Q: What does the study of doping limits (r2SCAN, against HSE06's band edges) give for rhombohedral TiBaO3?
A: The n-type doping limit below the conduction-band bottom is -0.58 eV and the p-type doping limit above the valence-band top is 1.06 eV.

Task: estimate the the study of doping limits (r2SCAN, against HSE06's band edges) result for Lu2TiO5 in Ama2.
Answer: n-type doping limit below the conduction-band bottom 0.60 eV and p-type doping limit above the valence-band top 1.84 eV

Q: What does the study of doping limits (r2SCAN+rVV10, against HSE06's band edges) give for black P in Cmce?
A: The n-type doping limit below the conduction-band bottom is -0.95 eV, the p-type doping limit above the valence-band top is -1.47 eV and the lower doping limit is -1.47 eV.

Task: estimate the the study of doping limits (r2SCAN+rVV10, against HSE06's band edges) result for CaGeN2 in I-42d.
Answer: n-type doping limit below the conduction-band bottom 1.45 eV

Task: estimate the the study of doping limits (r2SCAN, against HSE06's band edges) result for Zr2MgO5 in Cmcm.
Answer: n-type doping limit below the conduction-band bottom 0.56 eV and p-type doping limit above the valence-band top 2.28 eV

Task: estimate the the study of doping limits (r2SCAN+rVV10, against HSE06's band edges) result for BaTeS3 in Pnma.
Answer: n-type doping limit below the conduction-band bottom 0.42 eV

Task: estimate the the study of doping limits (r2SCAN, against HSE06's band edges) result for Ga8SbAs7 in F-43m.
Answer: n-type doping limit below the conduction-band bottom -0.55 eV, p-type doping limit above the valence-band top -0.77 eV and lower doping limit -0.77 eV

Q: What does the study of doping limits (r2SCAN, against HSE06's band edges) give for orthorhombic Sr2Si?
A: The n-type doping limit below the conduction-band bottom is -0.703 eV and the p-type doping limit above the valence-band top is -0.02 eV.

Q: What does the study of doping limits (r2SCAN+rVV10, against HSE06's band edges) give for SnGa4Sb2Se in I-42m?
A: The n-type doping limit below the conduction-band bottom is 0.41 eV and the p-type doping limit above the valence-band top is 0.15 eV.

Q: What does the study of doping limits (r2SCAN, against HSE06's band edges) give for Be2SrN2 in I4/mcm?
A: The n-type doping limit below the conduction-band bottom is -0.926 eV and the p-type doping limit above the valence-band top is 0.41 eV.

Q: What does the study of doping limits (r2SCAN+rVV10, against HSE06's band edges) give for MgBi4Te7 in P-3m1?
A: The n-type doping limit below the conduction-band bottom is 0.30 eV and the p-type doping limit above the valence-band top is 0.31 eV.

Task: estimate the the study of doping limits (r2SCAN+rVV10, against HSE06's band edges) result for Mg4Te3Se in Pmm2.
Answer: n-type doping limit below the conduction-band bottom -0.40 eV, p-type doping limit above the valence-band top 0.23 eV and lower doping limit -0.40 eV

Q: What does the study of doping limits (r2SCAN, against HSE06's band edges) give for ordered Mg0.2Hg0.8Te in I-4m2?
A: The n-type doping limit below the conduction-band bottom is -0.58 eV and the p-type doping limit above the valence-band top is -0.11 eV.

Task: estimate the the study of doping limits (r2SCAN+rVV10, against HSE06's band edges) result for Pb5ZrTi4O15 in Cmm2.
Answer: n-type doping limit below the conduction-band bottom 0.75 eV and p-type doping limit above the valence-band top 0.39 eV

Task: estimate the the study of doping limits (r2SCAN+rVV10, against HSE06's band edges) result for chalcopyrite GaAgTe2.
Answer: n-type doping limit below the conduction-band bottom 0.52 eV and p-type doping limit above the valence-band top -0.29 eV

Q: What does the study of doping limits (r2SCAN+rVV10, against HSE06's band edges) give for AlInCu2S4 in I-4?
A: The n-type doping limit below the conduction-band bottom is 0.51 eV and the p-type doping limit above the valence-band top is -0.11 eV.

Task: estimate the the study of doping limits (r2SCAN, against HSE06's band edges) result for Cd2GeTe4 in I-4.
Answer: n-type doping limit below the conduction-band bottom 0.05 eV and p-type doping limit above the valence-band top 0.20 eV

Task: estimate the the study of doping limits (r2SCAN+rVV10, against HSE06's band edges) result for Ga2TeS2 in I41md.
Answer: n-type doping limit below the conduction-band bottom 0.41 eV and p-type doping limit above the valence-band top 0.09 eV

Task: estimate the the study of doping limits (r2SCAN+rVV10, against HSE06's band edges) result for In3CuSb2Te2 in P-4m2.
Answer: n-type doping limit below the conduction-band bottom -0.18 eV and lower doping limit -0.18 eV

Task: estimate the the study of doping limits (r2SCAN, against HSE06's band edges) result for Mg2Si2As3P in C2.
Answer: n-type doping limit below the conduction-band bottom -0.05 eV, p-type doping limit above the valence-band top 0.12 eV and higher doping limit 0.12 eV

Q: What does the study of doping limits (r2SCAN, against HSE06's band edges) give for CuGeAsS in R3m?
A: The n-type doping limit below the conduction-band bottom is -0.48 eV and the p-type doping limit above the valence-band top is -0.77 eV.

Q: What does the study of doping limits (r2SCAN+rVV10, against HSE06's band edges) give for In2Cu2TeS3 in C2?
A: The n-type doping limit below the conduction-band bottom is -0.09 eV, the p-type doping limit above the valence-band top is -0.15 eV and the lower doping limit is -0.15 eV.

Q: What does the study of doping limits (r2SCAN, against HSE06's band edges) give for BaTi2O5 in C2?
A: The n-type doping limit below the conduction-band bottom is -0.32 eV and the p-type doping limit above the valence-band top is 1.46 eV.

Task: estimate the the study of doping limits (r2SCAN, against HSE06's band edges) result for CdCN2 in R-3m.
Answer: n-type doping limit below the conduction-band bottom 1.03 eV, p-type doping limit above the valence-band top 0.54 eV and lower doping limit 0.54 eV